tetragonal NiMn3 (space group I4/mmm) by GGA-PBEsol => net magnetization 0.31 μ_B/atom
triclinic C13H12N2O2 (space group P-1), at 3 GPa by rVV10 => maximum first-shell bond length around hydrogen 1.096 Å, relative volume change -13.59 %
monoclinic Co2Cu2TeO6 (space group C2/m) by MACE-MPA-0 (machine-learned potential) => isotropic shear modulus μ (Hill approximation) 30.83 GPa, Young's modulus E in the Hill approximation 81.59 GPa, Poisson's ratio ν_H in the Hill approximation 0.323, polycrystalline longitudinal elastic wave velocity v_l 4.811 km/s, polycrystalline shear wave velocity 2.458 km/s, Debye temperature Θ_D from the average sound velocity 341.3 K
monoclinic AgCuSiSSe2 (space group P21) by PET-MAD-S 1.6+D3(BJ) (machine-learned potential) => formation energy from the elements -0.39 eV atom⁻¹
trigonal Sn2Li2YCa (space group P-3m1) by PET-OMat-S (machine-learned potential) => formation energy from the elements -0.62 eV atom⁻¹
trigonal CGeSi (space group P-3m1) by HSE06 => calculated electronic band gap 0.00 eV
Au3Li7 (space group C2/m), on the lattice of Au3Ag7 by mBEEF => N(E) within ~0.2 eV of E_F 0.362 states/eV per atom
Ta4RuCo7 (space group P2/m) by GGA-PBEsol => smallest first-neighbour distance of cobalt 2.338 Å, maximum first-shell bond length around cobalt 2.857 Å
orthorhombic Al3GaP2Sb2 (space group Amm2), -3% uniaxial strain along [001], other dimensions held by DD-RSH-CAM => calculated lowest direct bandgap 1.133 eV
TiMo2Si3C6 (space group P3m1) by r²SCAN => volume 11.6 Å3/atom
trigonal Al4Ga2As5P (space group P3m1) by HSE06 => calculated lowest direct bandgap 1.917 eV
tetragonal CS2 (space group P42/mnm) by HSE06+D3 => calculated lowest direct bandgap 4.076 eV
monoclinic Al5InP5Sb (space group Cm) by MACE-MPA-0 (machine-learned potential) (remark: without LO-TO splitting) => maximum zone-center phonon frequency (no LO-TO splitting) 435 1/cm
Zn2HgS2Te (space group Imm2) by HSEsol => calculated electronic band gap 0.92 eV
BeCd3S4 (space group I-42m), +2% uniaxial strain along [110] by HSE06 => unit cell dimension a 5.692 Å, c-axis length 10.99 Å, theoretical density 4.427 g/cm^3, mean NN distance 2.290 Å, smallest first-neighbour distance of sulfur 2.131 Å, maximum first-shell bond length around sulfur 2.144 Å
monoclinic C4H12Br4CuN2 (space group C2/c) by PBEsol+DMFT => max. long-lived d moment (PM state) 0.088 Bohr magnetons, maximum instantaneous local moment of a d shell 0.341 Bohr magnetons, quasiparticle mass renormalization 1.034
tetragonal Ag2Au4Y (space group I4/mmm), +2% biaxial strain in the (001) plane by vdW-DF2 => N(E) within ~0.2 eV of E_F 0.478 states/eV per atom
Ca2CrO4 (space group I4/mmm), +3% shear strain between [110] and [001] by optPBE-vdW => net magnetization 0.28 μ_B/atom
tetragonal CdRhSr2N (space group P4/mmm) by GGA-PBEsol => lowest optical phonon frequency at Γ (imaginary shown as negative) 24.73 1/cm
orthorhombic CdIr2Nd (space group Pmma) by MACE-MPA-0 (machine-learned potential) => incompressibility 96 GPa
triclinic C4H5AsO4S (space group P-1) by HSE06+D3(BJ) => calculated lowest direct bandgap 3.930 eV
triclinic C10H10Cl2HgN6O2 (space group P-1) by vdW-DF-cx => calculated electronic band gap 2.04 eV
tetragonal NiMoTi2 (space group P4/mmm), on the lattice of Ti2MoPd by r²SCAN (remark: doubtful) => second-order elastic constant C11 202.2 GPa, second-order elastic constant C12 117.9 GPa
tetragonal ZnNi6Mn (space group P4/mmm) by vdW-DF => net magnetization 0.69 μ_B/atom